DFT results

formula & space group & case & functional & remark & result \\
\hline
MgO & Fm-3m & Ga on Mg's site next to Ga on Mg's site, charge -1, spin 1/2, about C2h symmetry, nucleus: Mg with 6 O at 2.01 to 2.12 Å, 4.24 Å from the atom with the most spin, mean of 4 alike & DFT-HSE06 & this charge is never the stable one; the isotropic part lacks core polarization & principal ²⁵Mg hyperfine value (smallest in size) -2.23 MHz; principal ²⁵Mg hyperfine value (middle in size) -2.25 MHz; principal ²⁵Mg hyperfine value (largest in size) -2.90 MHz \\
lone Ag adatom on F/Si(111) with every first-layer Si atom bearing one F & - & - & r2SCAN+rVV10 & this method missed its lab check on metal adatoms; may depend on the cell and k-mesh; an idealized termination & adsorption energy from the free atom (negative if bound) -0.741 eV \\
non-crystalline In–Ga–Zn oxide with [In]:[Ga]:[Zn] = 2:1:1 & - & O atom (bonded to 2 In, 1 Ga and 1 Zn; 2.75 Å from the defect) at an O vacancy holding one H (charge -1; as H on metal; the missing O was bonded to 1 In and 2 Ga; nearest metals Ga at 1.9 Å, Ga at 2.0 Å, In at 2.3 Å, In at 3.0 Å and Zn at 3.5 Å) & HSE06 on r2SCAN geometries & such values missed their lab check; a learned potential made the glass; it may ionize in a larger cell; metals trap two of the electrons, and in HSE06 such forms are almost never as stable as charge +1 & quadrupole coupling C_Q of ¹⁷O -3.41 MHz \\
Al,Ta-codoped polar orthorhombic ZrO2 (Pca2₁) with 6.25% Al and 6.25% Ta on the cation sites & - & clamped to the polar phase's (001) plane at +2% biaxial strain, in its own lowest orientation, one quasi-random Zr28Al2Ta2O64 cell & HSE06 on r2SCAN+rVV10 geometries & not checked against measurements & energy relative to the monoclinic film 72.9 meV per formula unit \\
corundum (aluminum(III) oxide) & - & Ca(Al)–Si(Al) pair, charge +2, spin 1, about C1 symmetry, nucleus: O with 3 Al at 1.86 to 1.93 Å and 1 Ca at 2.14 Å, 2.15 Å from the atom with the most spin & DFT-HSE06 & - & net p spin on the atom (in its PAW sphere) 0.327 electrons \\
adsorbate-free hexagonal-phase La2O3(0001) & - & ordered monolayer of the thiol C18H38S (R-SH → RS* + H*, R = octadecyl, H* on a surface anion), 3.74 molecules per nm², 2 per cell & rev-vdW-DF2 & this kind of calculation missed its lab check; such changes were mostly too negative; includes a rearrangement of the surface & change in work function on coating (the step in the vacuum level, with no band bending) -0.47 eV \\
indium gallium zinc oxide & P2/m & N(O)–N(O) pair, Ga and Zn ordered in rows, charge +2, spin 1, on the O site with 2 Ga and 2 Zn at a mean 1.99 Å and the O site with 3 In and 1 Zn at a mean 2.12 Å, about C1 symmetry, nucleus: O with 2 Ga at 1.90 to 1.96 Å and 2 Zn at 2.02 to 2.10 Å, 3.64 Å from the atom with the most spin & r2SCAN on HSE06 geometries & the ground state is unsure; in a test radical the isotropic part was over 25% off the all-electron value & isotropic ¹⁷O hyperfine coupling a -7.30 MHz; axial ¹⁷O hyperfine coupling b (A∥ = a + 2b) -1.60 MHz \\
amorphous In-Ga-Zn oxide (In:Ga:Zn = 4:1:1) & - & O atom (bonded to 1 In, 1 Ga and 1 Zn; 3.97 Å from the defect) at interstitial H (charge -1; as H on metal; nearest metals In at 1.9 Å, In at 2.0 Å, In at 2.7 Å, In at 2.9 Å and In at 3.5 Å) & LAK on r2SCAN geometries & such values missed their lab check; a learned potential made the glass; usually not the lowest form at this charge & quadrupole coupling C_Q of ¹⁷O 3.98 MHz \\
bixbyite In2O3 exposing an adsorbate-free (111) plane & - & C atom (bonded to 3 H and C; one of 2 alike) of intact adsorbed acetylacetone (enol), coverage 0.56 per nm² & r2SCAN+rVV10 & at best metastable, as a reacted form is lower & bond length C-H 1.09 Å; bond length C-C 1.51 Å; height above the adsorbate-free surface's top heavy atom 2.3 Å \\
V_P-O complex near the interface of Al2O3 on In-terminated InP(001) & - & 2.0 Å into the InP from interface 1, the upper cation-terminated (001) face of InP against Al2O3 & DFT-HSE06 & one site in one model; includes a wider rearrangement of the stack; this method missed its lab check & transition level above valence band of InP (+1/-1) 1.06 eV \\
•N≡Ga2Al dangling bond with an added F, near the interface of Si3N4 on polar-face Al0.25Ga0.75N & - & 1.1 Å into the Al0.25Ga0.75N from interface 2, the N face, (000-1), of Al0.25Ga0.75N against Si3N4 & DFT-r2SCAN & one site in one model; the site was built around H, so may be tight; a lower structure may be missing; the passivant doesn't stay bonded at the defect; the defect moves or rebonds away from this site; not checked against measurements & passivation reaction energy (negative if exothermic) exchanging atoms with F2 molecules (Fermi level at mid-gap of Al0.25Ga0.75N) -1.52 eV; passivation reaction energy (negative if exothermic) from HF, releasing 1/2 H2 (Fermi level at mid-gap of Al0.25Ga0.75N) 1.30 eV \\
an N vacancy near the interface of SiO2 on GaN(1-100) & - & 3.3 Å into the GaN from interface 1, at a site bonded to 4 Ga & HISS & one site in one model; a metastable level in HSE06; the same calculation in HSE06 missed its lab check & transition level above valence band of GaN (+3/+2) 0.98 eV; transition level above valence band of GaN (+2/+1) 0.93 eV \\
amorphous HfO2 with 6.7 F per nm² & - & etch step *HfF4 + HF(g) → *HfF4-F + H (on 1 O), where F is shared with Hf (HF splitting its H-F bond), at a site where one Hf atom starts bonded to O at 1.96, O at 2.03, O at 2.03, F at 2.16, F at 2.18, F at 2.25, F at 2.43 Å, 1.19 nm² cell & r2SCAN+rVV10 & not checked against measurements; a barrierless path may exist; a higher saddle may lie on the way; one patch of a glass that a learned potential made; one site of one small amorphous model; the saddle covers only a later part of the step; the surface is metastable, as it has a lower form & activation barrier (from the adsorbed state) 0.31 eV; transition-state energy (relative to the separated reactants) -0.85 eV \\
4H-SiC & P63mc & Si on C's site next to Ti on Si's site, in its lowest form at each charge & DFT-r2SCAN & not checked against measurements & relaxation volume (charge -1, Fermi level at the valence band top) 20.1 Å³; relaxation volume (charge -1, Fermi level at the conduction band bottom) 19.7 Å³; slope of the formation energy with tensile biaxial strain in the (001) plane (charge -1, Fermi level at the valence band top) -614 meV/%; slope of the formation energy with tensile strain under uniaxial stress along [100] (charge -1, Fermi level at the valence band top, minimum over orientations) -249 meV/%; slope of the formation energy with tensile strain under uniaxial stress along [100] (charge -1, Fermi level at the valence band top, maximum over orientations) -240 meV/% \\
the gas-phase ligand exchange SiH2I2 + SnCl4 → SiHClI2 + SnHCl3 & - & - & PBE0-D3(BJ)//ωB97X-D3(BJ) & not checked against measurements & activation enthalpy at 298 K (from separated reactants, singlet path) 104.6 kJ/mol \\
h-boron nitride & - & B(N), net spin 1 μB at charge -1 and 0 μB at charge -2 & DD-r2SCAN & - & mass-weighted displacement ΔQ between the charge states (-1/-2) 2.98 amu^½ Å; largest displacement of an atom between the charge states (-1/-2) 0.64 Å \\
an As vacancy with added F near the interface of Al2O3 on In-terminated InAs(001) & - & 2.0 Å into the InAs from interface 1, the upper cation-terminated (001) face of InAs against Al2O3 & DFT-HSE06 & one site in one model; its depth differs with its charge & net spin moment (charge state +2) 0.00 μB; length of the F atom's shortest bond, to In (charge state +2) 2.205 Å; intrinsic atomic orbital (IAO) charge of the F atom (charge state +2) -0.56 e \\
Hf0.5Zr0.5O2 in the tetragonal P42/nmc structure with Zn replacing 3.12% of the cations, charge-balanced by vacancies on 1.56% of the O sites & - & clamped to the polar phase's (001) plane at 0% biaxial strain, in its own lowest orientation, one quasi-random Zr16Hf15ZnO63 cell & DFT-r2SCAN & the same calculation in r2SCAN+rVV10 missed its lab check; the tetragonal cell has distorted in this method & energy relative to the polar Pca21 film 39.3 meV per formula unit \\
reaction Mo((CH3)3CN)2(N(CH3)2)2* → Mo((CH3)3CN)(N(CH3)2)2* + (CH3)3CN* on Mo(321) precovered with 3.0 N(CH3)2 per nm² & - & 1.67 nm² cell & harmonic transition-state theory on RPBE//rev-vdW-DF2 & the saddle has no imaginary mode on a rigid slab; any barrier to entering the layer is left out; may be too fast, as any rise to the separated fragments isn't counted & log10 of the reaction probability per collision from the gas (300 °C, if the layer doesn't block it) -83.0 \\
reaction Ni(Me-amd)2* → Ni(CH3NC(CH3)NCH2)(Me-amd)* + H* on Ni/Si-terminated NiSi(111) precovered with 2.6 Si per nm² & - & 1.54 nm² cell, Me-amd: N,N'-dimethylacetamidinate & harmonic transition-state theory on rev-vdW-DF2 & this method missed its lab check on clean surfaces' barriers; the surface itself rearranges; the saddle has no imaginary mode on a rigid slab; DFT didn't follow the whole path; may be too fast, as any rise to the separated fragments isn't counted & log10 of the forward rate constant in s⁻¹ (200 °C) -10.1; log10 of the forward rate constant in s⁻¹ (300 °C) -6.0; log10 of the forward rate constant in s⁻¹ (400 °C) -3.1 \\
gas-phase reaction of tetracarbonyl(cyclopentadienyl)tantalum with HCl to form TaCl(CO)4 and cyclopentadiene & - & - & ωB97M-V//ωB97X-D3(BJ) & this method missed its lab check on activation energies & activation enthalpy at 298 K (from separated reactants, singlet path) 153.5 kJ/mol \\
amorphous indium-gallium oxide (1:2 In:Ga) & - & In atom (bonded to 5 O; to 6 O without the defect; 3.51 Å from the defect) at an O vacancy (charge +2; the missing O was bonded to 2 Ga; nearest metals Ga at 2.2 Å, Ga at 2.7 Å, Ga at 2.9 Å, In at 3.4 Å and In at 3.5 Å) & DFT-r2SCAN & not checked against measurements; a learned potential made the glass; without the cell's charged background, about 0.2 eV higher per unit of positive charge; with the core hole its sign may differ & initial-state In 1s binding-energy shift (relative to its element's mean in the defect-free film) -0.11 eV; initial-state In 1s binding-energy shift (relative to the same atom without the defect) 0.11 eV \\
diamond (111) capped by a monolayer of H, one on each top C & - & Hf atom (in Cl3Hf; bonded to 3 Cl, and to C of the surface) of the adsorbed product of the step C-H* + HfCl4 → C-HfCl3* + HCl, coverage 1.14 per nm² & r2SCAN ΔSCF on r2SCAN+rVV10 geometries & not checked against measurements; the product may have lower forms; less sure for a transition metal in a compound & initial-state part of the Hf 4f7/2 shift (relative to Hf bonded to 4 Cl in gaseous HfCl4) -0.98 eV \\
amorphous indium-zinc oxide (1:1 In:Zn) & - & O atom (bonded to 2 In and 3 Zn; to 2 In and 2 Zn without the defect; 3.62 Å from the defect) at an O vacancy with one H 4.1 Å away (charge -1; as H on metal; the missing O was bonded to 2 In and 2 Zn; the metals nearest to the vacant site are Zn at 1.6 Å, In at 1.8 Å, In at 2.5 Å, In at 3.1 Å and Zn at 3.3 Å) & LAK on r2SCAN geometries & such values missed their lab check; a learned potential made the glass; metals trap two of the electrons, and in HSE06 such forms are almost never as stable as charge +1 & quadrupole coupling C_Q of ¹⁷O 0.89 MHz \\